formula & space group & case & method & remark & result \\
\hline
ordered Mg₀.₅Zn₀.₅O & P4mm, No. 99 & -0.75% strain applied along the [001] axis & PBEsol & - & lowest zone-center optical phonon frequency (negative if imaginary) 98.63 cm⁻¹; average ε_∞ 4.193; isotropically averaged refractive index n(λ → ∞) 2.048; birefringence (n_e − n_o) -0.037 \\
ordered In₀.₁₂₅Ga₀.₆₂₅Al₀.₂₅P & Cm, No. 8 & - & PET-OMat-S+D3(BJ) (machine-learned potential) & - & lowest zone-center optical phonon frequency (negative if imaginary) 49.45 cm⁻¹ \\
Cu2AuIn & F-43m & - & PBEsol & - & lowest zone-center optical phonon frequency (negative if imaginary) 102.8 cm⁻¹ \\
ordered Ba₂Zn₀.₅Cd₀.₅Sn & R3̄m, No. 166 & - & PBE & - & lowest zone-center optical phonon frequency (negative if imaginary) 40.59 cm⁻¹ \\
GaAlNP & R3m, No. 160 & pressurized to 2.5 GPa & PET-OMat-S (machine-learned potential) & - & lowest zone-center optical phonon frequency (negative if imaginary) 118.3 cm⁻¹ \\
YScN2 & P4/mmm & +2% uniaxial strain along [110] & PBEsol & - & lowest zone-center optical phonon frequency (negative if imaginary) -178.0 cm⁻¹ \\
TaNb2P3 & Cm & - & PET-MAD-S 1.6 (machine-learned potential) & - & lowest zone-center optical phonon frequency (negative if imaginary) 135.2 cm⁻¹ \\
ZnO & F-43m & -2% biaxial strain in the (111) plane & PET-MAD-S 1.6 (machine-learned potential) & - & lowest zone-center optical phonon frequency (negative if imaginary) 402.4 cm⁻¹ \\
ordered GaP₀.₅As₀.₅ & R3m, No. 160 & with the lattice vectors of In₂PAs & r²SCAN+D4 & - & lowest zone-center optical phonon frequency (negative if imaginary) 79.16 cm⁻¹ \\
Ge₇C & Amm2, No. 38 & - & PET-MAD-S 1.6 (machine-learned potential) & - & lowest zone-center optical phonon frequency (negative if imaginary) 39.05 cm⁻¹ \\
FeIrMn2 & Fm-3m & - & SevenNet-0 (machine-learned potential) & - & lowest zone-center optical phonon frequency (negative if imaginary) 96.46 cm⁻¹ \\
TiMo₂S₃Se₃ & P3m1, No. 156 & - & GFN1-xTB (tight binding) & doubtful: it relaxed to a cell whose proportions differ from the given one's by over 8% & lowest zone-center optical phonon frequency (negative if imaginary) 11.38 cm⁻¹ \\
MnWB₂ & Amm2, No. 38 & - & PET-OMat-S (machine-learned potential) & - & lowest zone-center optical phonon frequency (negative if imaginary) 202.0 cm⁻¹ \\
GeF₂ & Pnma, No. 62 & - & PBE & - & lowest zone-center optical phonon frequency (negative if imaginary) -100.4 cm⁻¹ \\
HfTiN & Cmmm & - & MACE-MPA-0 (machine-learned potential) & - & lowest zone-center optical phonon frequency (negative if imaginary) 63.16 cm⁻¹ \\
ordered MgS₀.₅Se₀.₅ & P3m1, No. 156 & - & PBE+D3(BJ) & - & lowest zone-center optical phonon frequency (negative if imaginary) 57.86 cm⁻¹ \\